| Compound | Space group | System | Functional | Result |
|---|---|---|---|---|
| Sn6GeSi5 | Pm | Sb_Sn (site 3 of 6), 1 in 12 | SCAN | DOS within ~0.4 eV of EF 0.212 states/eV per atom |
| Ni3AuInBi (11-20) | P3m1 | 4.4 Å film | DFT (r2SCAN) | calculated bandgap 0.00 eV |
| mullite-type Bi2Al4O9 | - | As_O (site 3 of 4), 1 in 18 | DFT (LDA) | calculated ε(lowest unoccupied) − ε(highest occupied) 0.108 eV |
| TiCrC | R3m | neutral Cr_i, 36-atom cell, from the pure elements | MACE-MPA-0 (machine-learned potential) | E_f 2.31 eV |